Simulation summary

r2SCAN-D4//ωB97X-D3(BJ) predicts that the gas-phase dissociative ionization e⁻ + nPrSH → CH2CH2SH + CH3⁺ + 2 e⁻ (parent molecule: 1-propanethiol) (remark: not checked against measurements) has a thermochemical threshold energy at 0 K of 13.51 eV.
B2GP-PLYP-D3(BJ)//ωB97X-D3(BJ) gives the gas-phase dissociative ionization e⁻ + PH2(OMe) → PH(OMe) + H⁺ + 2 e⁻ (remark: not checked against measurements) a thermochemical threshold energy at 0 K of 16.78 eV.
ωB97M-V//ωB97X-D3(BJ) predicts that the gas-phase dissociative electron attachment e⁻ + PH(iPr) → P(iPr) + H⁻ (remark: not checked against measurements) has a thermochemical threshold energy at 0 K of 2.51 eV.
B2GP-PLYP-D3(BJ)//ωB97X-D3(BJ) gives the gas-phase ion-pair formation e⁻ + TiCpBr2 → TiCpBr⁺ + Br⁻ + e⁻ (remark: not checked against measurements) a thermochemical threshold energy at 0 K of 7.36 eV.
ωB97M-V//ωB97X-D3(BJ) predicts that the gas-phase dissociative ionization e⁻ + Ir(C5Me5)(cod) → Ir(cod) + C5Me5⁺ + 2 e⁻ (cod: 1,5-cyclooctadiene) (remark: not checked against measurements) has a thermochemical threshold energy at 0 K of 12.03 eV.
PBE0-D3(BJ)//ωB97X-D3(BJ) predicts that the dissociative (e,2e) reaction of gas-phase AlHCl leading to neutral AlCl and the H⁺ ion (remark: not checked against measurements) has a thermochemical threshold energy at 0 K of 15.18 eV.
CCSD(T)//ωB97X-D3(BJ) gives the gas-phase dissociative ionization e⁻ + Y(OMe) → Y⁺ + OCH3 + 2 e⁻ (remark: not checked against measurements; a ground state's spin is unsure) a thermochemical threshold energy at 0 K of 11.43 eV.
ωB97M-V//ωB97X-D3(BJ) predicts that the gas-phase dissociative ionization e⁻ + HNEt2 → CH3CH2NHCH2⁺ + CH3 + 2 e⁻ (parent molecule: diethylamine) has a thermochemical threshold energy at 0 K of 9.14 eV.
r2SCAN-D4//ωB97X-D3(BJ) gives the gas-phase ion-pair formation e⁻ + SOF2 → SF2⁺ + O⁻ + e⁻ (remark: not checked against measurements) a thermochemical threshold energy at 0 K of 14.05 eV.
ωB97M-V//ωB97X-D3(BJ) gives the gas-phase dissociative electron attachment e⁻ + RuCpCl(CO) → RuCl(CO)⁻ + Cp (remark: not checked against measurements) a thermochemical threshold energy at 0 K of 1.61 eV.
r2SCAN-D4//ωB97X-D3(BJ) gives dissociative electron attachment to gas-phase NbH₃ yielding NbH₂⁻ + H (remark: not checked against measurements; a structure keeps a stray imaginary mode) a thermochemical threshold energy at 0 K of 1.56 eV.
PBE0-D3(BJ)//ωB97X-D3(BJ) gives e + ZrCl₃(OAc) → Cl + ZrCl₂(OAc)+ + 2e (dissociative ionization, gas phase) (remark: not checked against measurements) a thermochemical threshold energy at 0 K of 11.36 eV.
PBE0-D3(BJ)//ωB97X-D3(BJ) predicts that the gas-phase dissociative ionization e⁻ + SiMe3(tBu) → SiMe2(tBu) + CH3⁺ + 2 e⁻ (remark: not checked against measurements) has a thermochemical threshold energy at 0 K of 13.77 eV.
PBE0-D3(BJ)//ωB97X-D3(BJ) predicts that dissociative electron attachment to gas-phase RhCl(CO) yielding Rh(CO)⁻ + Cl (remark: not checked against measurements; a ground state's spin is unsure) has a thermochemical threshold energy at 0 K of 2.23 eV.
CCSD(T)//ωB97X-D3(BJ) predicts that the gas-phase ion-pair formation e⁻ + Si2H5(NiPr2) → SiH3SiH2NCH(CH3)2⁺ (rearranged) + iPr⁻ + e⁻ (parent molecule: (diisopropylamino)disilane) (remark: not checked against measurements) has a thermochemical threshold energy at 0 K of 8.36 eV.
B2GP-PLYP-D3(BJ)//ωB97X-D3(BJ) predicts that ion-pair production in the gas phase (e + WBr₆ → WBr₅⁺ + Br⁻ + e) (remark: not checked against measurements) has a thermochemical threshold energy at 0 K of 6.45 eV.
B2GP-PLYP-D3(BJ)//ωB97X-D3(BJ) predicts that the gas-phase dissociative ionization e⁻ + ZnH(tBu) → ZnH + tBu⁺ + 2 e⁻ (remark: not checked against measurements) has a thermochemical threshold energy at 0 K of 9.24 eV.
CCSD(T)//ωB97X-D3(BJ) predicts that the gas-phase dissociative electron attachment e⁻ + AcOMe → CH3OC(O)CH2⁻ + H (parent molecule: methyl acetate) (remark: not checked against measurements) has a thermochemical threshold energy at 0 K of 2.55 eV.
r2SCAN-D4//ωB97X-D3(BJ) predicts that the gas-phase dissociative ionization e⁻ + MoMe2 → MoMe⁺ + CH3 + 2 e⁻ (remark: not checked against measurements) has a thermochemical threshold energy at 0 K of 9.75 eV.
PBE0-D3(BJ)//ωB97X-D3(BJ) gives electron-impact dissociative attachment of PtF₄ gas forming PtF₃ and F⁻ (remark: not checked against measurements) a thermochemical threshold energy at 0 K of -0.16 eV.
PBE0-D3(BJ)//ωB97X-D3(BJ) predicts that the gas-phase dissociative electron attachment e⁻ + TeBr3 → TeBr2⁻ + Br (remark: not checked against measurements) has a thermochemical threshold energy at 0 K of -1.45 eV.
CCSD(T)//ωB97X-D3(BJ) predicts that the gas-phase dissociative ionization e⁻ + ScCl3(PH3) → ScCl3⁺ + PH3 + 2 e⁻ (remark: not checked against measurements) has a thermochemical threshold energy at 0 K of 12.03 eV.
CCSD(T)//ωB97X-D3(BJ) predicts that gas-phase OH⁺ formation via e⁻ + HfCl₂(OH)₂ → HfCl₂(OH) + OH⁺ + 2e⁻ (remark: not checked against measurements) has a thermochemical threshold energy at 0 K of 18.68 eV.
r2SCAN-D4//ωB97X-D3(BJ) gives e + SiClBrI → I + SiClBr+ + 2e (dissociative ionization, gas phase) (remark: not checked against measurements) a thermochemical threshold energy at 0 K of 10.87 eV.
r2SCAN-D4//ωB97X-D3(BJ) gives the gas-phase ion-pair formation e⁻ + InMe2(CH2tBu) → InMe(CH2tBu)⁺ + CH3⁻ + e⁻ (remark: not checked against measurements) a thermochemical threshold energy at 0 K of 8.12 eV.
B2GP-PLYP-D3(BJ)//ωB97X-D3(BJ) gives the gas-phase dissociative ionization e⁻ + SiH3(hfac) → SiH3 + hfac⁺ (rearranged) + 2 e⁻ (hfac: hexafluoroacetylacetonato) (remark: not checked against measurements) a thermochemical threshold energy at 0 K of 14.24 eV.
CCSD(T)//ωB97X-D3(BJ) gives the reaction Rh(CO)(g) + e⁻ → Rh⁻(g) + CO⁺(g) + e⁻ (remark: not checked against measurements; an atom's spin-orbit lowering may be too small) a thermochemical threshold energy at 0 K of 15.00 eV.
PBE0-D3(BJ)//ωB97X-D3(BJ) gives the gas-phase dissociative ionization e⁻ + GeMe3(NEtMe) → GeMe3⁺ + NEtMe + 2 e⁻ (remark: not checked against measurements) a thermochemical threshold energy at 0 K of 9.30 eV.
ωB97M-V//ωB97X-D3(BJ) predicts that the gas-phase dissociative ionization e⁻ + InBr3(NCMe) → InBr3 + MeCN⁺ + 2 e⁻ (NCMe: acetonitrile) (remark: not checked against measurements) has a thermochemical threshold energy at 0 K of 12.72 eV.
ωB97M-V//ωB97X-D3(BJ) predicts that the gas-phase dissociative ionization e⁻ + P(tBu)Cl2 → PCl2 + tBu⁺ + 2 e⁻ (remark: not checked against measurements) has a thermochemical threshold energy at 0 K of 9.40 eV.
B2GP-PLYP-D3(BJ)//ωB97X-D3(BJ) predicts that the reaction SnF₂(OH)(g) + e⁻ → SnF₂(g) + OH⁻(g) (remark: not checked against measurements) has a thermochemical threshold energy at 0 K of -0.23 eV.
B2GP-PLYP-D3(BJ)//ωB97X-D3(BJ) gives the dissociative (e,2e) reaction of gas-phase WF₂Cl₃ leading to neutral WFCl₃ and the F⁺ ion (remark: not checked against measurements) a thermochemical threshold energy at 0 K of 21.98 eV.